DFT results

HfTiAg4 [P4/mmm, No. 123] by r2SCAN → ε_2^inter(0.5 eV) 21, ε_2^inter(0.75 eV) 30, ε_2^inter(1 eV) 34, ε_2^inter(1.25 eV) 33, ε_2^inter(1.5 eV) 28, ε_2^inter(2 eV) 19
SrAgIn [Imm2] by r2SCAN → ε_2^inter(0.5 eV) 30, ε_2^inter(0.75 eV) 20, ε_2^inter(1 eV) 20, ε_2^inter(1.25 eV) 36, ε_2^inter(1.5 eV) 30, ε_2^inter(2 eV) 20
MnFeAl2 [P4/mmm] by r2SCAN → ε_2^inter(0.5 eV) 55, ε_2^inter(0.75 eV) 32, ε_2^inter(1 eV) 32, ε_2^inter(1.25 eV) 31, ε_2^inter(1.5 eV) 28, ε_2^inter(2 eV) 19
Nb6Mo5Pd [Immm, No. 71] by r2SCAN → ε_2^inter(3 eV) 21, ε_2^inter(5 eV) 17